[B3LYP-D4/C-PCM] first intermediate in the cleavage of the Si–O bond of the SiO₂ cluster model SiF₃-OSi(OSiH₃)₃ by OH⁻ in water, 3 further explicit waters, etchant at 1 mol/L, associative path; at this point: adduct: Si-O distance (bond to the leaving group) = 1.660 Å
[PBEsol ΔSCF on r²SCAN+rVV10 geometries] clean TiN(100) surface, surface Ti atom (bonded to 5 N; 0.2 Å below the surface's top heavy atom; one of 13 alike) (remark: its lab check passed, but had no case like this): core-level Ti 2p3/2 binding-energy shift (relative to the substrate's own line) = 0.03 eV
[r²SCAN-D4//rev-vdW-DF2] solid Al2(C2H7N2)2(Me)4 (C2H7N2 has SMILES CN(C)[NH-]), hypothetical molecular crystal built by substitution in the Ga analogue's structure, P-1, 1 f.u. in the primitive cell (remark: the same calculation in rev-vdW-DF2 missed its lab check on differences between like compounds; melting and decomposition are ignored; this method overstates metal-organics' vapor pressures, on average over tenfold; a very soft mode may overstate the entropy and pressure): log10 of the vapor pressure in Pa (25 °C) = 1.1, log10 of the vapor pressure in Pa (75 °C) = 3.4, log10 of the vapor pressure in Pa (125 °C) = 5.2, sublimation temperature at a vapor pressure of 1 Torr = 318 K
[HSE06 ΔSCF on r²SCAN geometries] InGaZnO₄ in a low-density amorphous state at 4.75 g/cm³, Ga atom (with a share of the trapped electrons; neighbours O at 1.88, 1.89 and 2.04 Å; nearest metal Zn at 2.87 Å; 1.6 Å from the defect) at an O vacancy (charge 0; the missing O was bonded to 1 In, 2 Ga and 1 Zn; nearest metals Ga at 1.6 Å, In at 2.1 Å, Ga at 2.2 Å, Zn at 2.5 Å and Ga at 2.9 Å) (remark: not checked against measurements; a learned potential made the glass): core-level Ga 2p binding-energy shift (relative to its element's mean in the defect-free film) = -0.95 eV
[r²SCAN on HSE06 geometries] 4H-SiC, N–N complex (Nᵢ–Nᵢ), 4H polytype, q = -1, S = 1/2, ~C1 (remark: this charge is never the stable one): net spin on all the C atoms = 0.39 electrons, net spin on all the N atoms = 0.43 electrons, net spin on all the Si atoms = 0.18 electrons
[r²SCAN ΔSCF on r²SCAN+rVV10 geometries] surface of dried amorphous SiO₂, with exposed Si atoms under strain and 1.4 free OH per square nanometre, Cl atom (in AlCl2; bonded to Al; accepting an H bond from O) of reacted AlCl3 (split into AlCl2 (on O) and Cl (on Si)), at a coverage of 0.69/nm² (remark: its lab check passed, but had no case like this; one small patch, and a learned potential made the glass; the surface is metastable, as it has a lower form; other products may be lower): core-level Cl 2p3/2 binding energy (from the vacuum level of the adsorbate-free surface, calibrated to one measured line) = 205.13 eV
[HSE06-D3(BJ) on r²SCAN+rVV10 geometries] one He atom on free-standing monolayer 1T-HfS2 with one S vacancy in the upper face, at the transition state for passing through: theoretical gap between the filled and empty levels at Γ (in a periodic sheet of 47 atoms) = 0.36 eV
[harmonic transition-state theory on r²SCAN+rVV10//rev-vdW-DF2] CH₃CH* → CH₃C* + H* on Mo(110) (remark: the same calculation in rev-vdW-DF2 missed its lab check on barriers): log10 of the forward rate constant in s⁻¹ (200 °C) = 12.9, log10 of the forward rate constant in s⁻¹ (300 °C) = 13.1, log10 of the forward rate constant in s⁻¹ (400 °C) = 13.1, log10 of the backward rate constant in s⁻¹ (300 °C, per site at unit coverages) = 4.4